According to GGA-PBEsol, BiC4Ga4Ta7 (space group Cm) (two dopants in close proximity) has a minimum distance between the two bismuth atoms of 3.104 angstrom.